First-principles data

Y2Ni6B (Fm-3m)
functional: r²SCAN
net magnetization: 0.11 μ_B/atom

Tb3ONSe2 (C2/m)
functional: HSE06
remark: 4f levels left out
calculated band gap E_g: 2.93 eV

SrNi2Ir (Pmmn)
functional: r²SCAN
calculated band gap including spin-orbit coupling: 0.00 eV

Ca2Rh2Ga3Sn (Cm)
functional: r²SCAN
R at λ = 450 nm: 45 %
R at λ = 550 nm: 45 %
R at λ = 633 nm: 58 %
R at λ = 650 nm: 60 %

Sc2Zn16Sn (R3m)
functional: r²SCAN
Zn–Zn nearest-neighbor distance: 2.47 Å
shortest Zn–Sn bond length: 2.66 Å
shortest Sc–Zn bond length: 2.93 Å

CsCd5Cl11 (C2/m)
functional: r2SCAN+rVV10 shifted to the HSE06 gap
n(589 nm) at 24° from the a axis: 1.80
refractive index along the b axis at 589 nm: 1.81
refractive index n for 589 nm light polarised at 47° to the c axis: 1.86

RbLaZnBr6 (P-31c)
functional: r2SCAN+rVV10 shifted to the HSE06 gap
static index of refraction (electronic only): 1.79
high-frequency dielectric constant: 3.22
refractive index n (λ = 589 nm): 1.83
birefringence in the long-wavelength limit: 0.041
birefringence at 589 nm: 0.049
Abbe number V_d: 28

Pu3Au4Zn2 (C2/m)
functional: r²SCAN
mean Bader basin volume V_Bader of Pu: 21.0 Å^3
mean Bader basin volume V_Bader of Au: 24.9 Å^3
mean Bader basin volume V_Bader of Zn: 15.5 Å^3